Computed values

HSE06 gives Zn4Hf4BiSb3 [I4mm] a volume per atom of 21.5 A^3/atom.

r²SCAN predicts that ZnCd3SSe2Te [Cm] (+2% uniaxial strain along [010]) has an E<sub>strain</sub> of 1.646 meV per atom and a σ<sub>uniaxial</sub> (tensile > 0) of 0.944 GPa.